Within MS2, PdAu2 (No. 71) is found to have a net magnetization of 0.0 μ_B/atom.
Within r2SCAN, CsTi3Te3 (No. 176) (remark: the magnetic order is undecided) is found to have a net magnetization of 0.7 μ_B/atom.
Within r2SCAN+rVV10, Cr2SnTe5 (No. 166) is found to have a net magnetization of 0.0 μ_B/atom.
CdAuS2 (C2/m) was studied in r2SCAN, where its net magnetization equals 0.0 μ_B/atom.
Within HSE06, Ga3AlN4 (P3m1) is found to have a net magnetization of 0.0 μ_B/atom.
MgB2C6 (No. 14) was studied in r2SCAN, where its net magnetization equals 0.0 μ_B/atom.
Zr7B3 (No. 11) was studied in r2SCAN, where its net magnetization equals 0.0 μ_B/atom.
GdSc3O6 (No. 7) was studied in r2SCAN, where its net magnetization equals 0.0 μ_B/atom.